Within hybrid DFT (HSE06), an Al atom occupying a Si lattice site (Al_Si) in HfSiO₄ (I4₁/amd) (charge +1, spin 1, about C2 symmetry, nucleus: O with 1 Si at 1.63 Å and 2 Hf at 2.13 to 2.27 Å, 2.77 Å from the atom with the most spin, mean of 2 alike) (remark: a lower, rearranged state exists) is found to have a principal component of A(¹⁷O) with the smallest absolute value of 0.51 MHz, a ¹⁷O HFC principal value Aii (second largest in magnitude) of 0.57 MHz, a ¹⁷O A-tensor eigenvalue of largest magnitude of -7.04 MHz and a core-polarization contribution to the ¹⁷O isotropic hyperfine coupling constant of 1.97 MHz. Within PW6B95-D3(BJ)//ωB97X-D3(BJ), the exchange reaction HfF₄(g) + AlH(CH₃)₂(g) → HfHF₃(g) + Al(CH₃)₂F(g) (remark: not checked against measurements) is found to have a heat of reaction ΔH at 298 K of 17.9 kJ mol⁻¹. Within r2SCAN+rVV10, the etch step (*Ge)2(*GeH)GeH + H2(g) → (*Ge)2GeH2 + *GeH2 (H2 breaking the Ge-Ge dimer bond) on Ge(100)-2×1 with the dangling bond of every dimer atom saturated by one H (computational cell spanning 1.28 nm² in the surface plane) is found to have a vibrational zero-point correction to ΔE‡ with respect to the pre-reaction adsorption complex of 0.03 eV, a zero-point energy correction to the TS energy with respect to the isolated reactants of 0.03 eV, a ΔZPE for reactant adsorption of 0.01 eV and a change in zero-point energy from the separated reactants to the product of 0.13 eV. the rubidium–platinum neutral-atom pair in isolation (b = 0 trajectory on the lowest electronic state found, as a function of relative translational energy) was studied in scalar-relativistic PBE0 (remark: not checked against measurements), where its closest-approach distance at 300 eV equals 0.949 Å, its closest-approach distance at 1000 eV equals 0.707 Å and its closest-approach distance at 3000 eV equals 0.518 Å.